Computed values

With TASK, we obtain for nitrogen on oxygen's site with extra fluorine near the interface of amorphous SiO₂ on amorphous InGaZnO₄, model 2 (distance from interface 1 into the amorphous InGaZnO₄: 1.5 Å) (remark: one site in one model; includes a wider rearrangement of the stack; the same calculation in HSE06 missed its lab check) a thermodynamic transition level ε(0/-1) relative to the valence band maximum of amorphous InGaZnO₄ of 1.15 eV.